Crystal	Space group	Functional	Result
Sn6Se5Te	P-3m1	PET-MAD-S 1.6 (machine-learned potential)	mean atomic volume 28.2 Å^3/atom
YOBr	P4/nmm	B1WC	calculated band gap E_g 5.71 eV